DFT results

r2SCAN meta-GGA predicts that TiSi2 (Fddd) (C54 structure, axes b < a < c, in hydrostatic tension) has a σ$_{hyd}$ (tensile, mean linear strain 0.8%) of 3.32 GPa, a σ$_{hyd}$ (tensile, mean linear strain 2%) of 7.60 GPa, a σ$_{hyd}$ (tensile, mean linear strain 4%) of 13.2 GPa, a σ$_{hyd}$ (tensile, mean linear strain 6%) of 17.2 GPa and a σ$_{hyd}$ (tensile, mean linear strain 8%) of 20.0 GPa.